Computed values

At the r2SCAN+rVV10 level, As2 Cs1 Te1 (P21/m, monoclinic) shows a Te 5s electron count per atom (filled states) of 1.8, an occupied Te 5s band center relative to the valence band maximum of -9.78 eV, a Te 5p electron count per atom (filled states) of 4.7 and an occupied Te 5p band center relative to the valence band maximum of -1.09 eV. According to r²SCAN, Bi1 Pd2 Pt1 (P4/mmm, tetragonal) has a Bi 6p electron count per atom (filled states) of 2.9 and a DOS-weighted average of E − EF over occupied Bi 6p states of -5.00 eV. According to r2SCAN+rVV10 shifted to the HSE06 gap, NaTl2RhCl6 (Fm-3m) has a static refractive index n(0) of 2.02, an ε∞ of 4.07, a refractive index at 589 nm of 2.08, an Abbe number of 22, a direct absorption edge (α = 1 μm⁻¹) of 3.18 eV and a calculated absorption onset relative to the band gap of 0.27 eV. According to r²SCAN, Ag4 Al1 Mg2 Sr1 (R-3m, rhombohedral) has a NN Ag–Al separation of 2.62 angstrom, a NN Mg–Ag separation of 2.74 angstrom and a NN Sr–Ag separation of 3.37 angstrom. According to r2SCAN+rVV10 shifted to the HSE06 gap, Ag1 N2 O6 (C2/c, monoclinic) has a static refractive index n(0) of 2.54, an ε∞ of 6.43, a refractive index at 589 nm of 1.40, a zero-frequency electronic birefringence Δn(0) of 0.914, an optical anisotropy Δn (589 nm) of 0.342 and a direct absorption edge (α = 1 μm⁻¹) of 1.54 eV. According to r²SCAN, NiZn3 (I4/mmm) has a resistivity × MFP, worst axis of 9.16 ×10⁻¹⁶ Ω m². According to r²SCAN, Al2 Cu4 La3 (C2/m, monoclinic) has a La 5d electron count per atom (filled states) of 2.3, a DOS-weighted average of E − EF over occupied La 5d states of -1.86 eV, a La 4f electron count per atom (filled states) of 0.1, a DOS-weighted average of E − EF over occupied La 4f states of -1.60 eV, a Cu 3d electron count per atom (filled states) of 9.7 and a DOS-weighted average of E − EF over occupied Cu 3d states of -3.37 eV. According to r2SCAN shifted to the HSE06 gap+SOC, Bi3 In1 Se6 (R3m, rhombohedral) has a calculated absorption onset relative to the band gap of 0.13 eV, a direct absorption edge (α = 10 μm⁻¹) of 1.47 eV, a coefficient of direct absorption for 589 nm light of 45 per μm and a maximum theoretical PV efficiency for a 0.5-micrometer-thick absorber (direct absorption only) of 7.6 %. According to r²SCAN, MoRh5Pt6 (Immm) has a resistivity × MFP, worst axis of 9.89 ×10⁻¹⁶ Ω m². According to r2SCAN+rVV10, Te4 Y1 Zr1 (P2/m, monoclinic) has an ωp of 2.98 eV, an rms Fermi velocity ⟨v_F²⟩^(1/2) of 5.20 ×10⁵ m/s, a product of resistivity and mean free path of 30.8 ×10⁻¹⁶ Ω m², a minimum plasma frequency of 2.44 eV, a max. plasma freq. of 3.31 eV and a ρλ along the most favorable axis of 25.4 ×10⁻¹⁶ Ω m². At the r²SCAN level, Tm4Mn4Sn7 (I4/mmm) shows a non-4f contribution to the total magnetic moment of 0.00 μB per formula unit. According to r²SCAN, the 119Sn Mössbauer effect in Ca2 Pt4 Sb1 Sn3 (P-4m2, tetragonal) has an average isomer shift relative to CaSnO3 or SnO2 of 1.68 mm/s.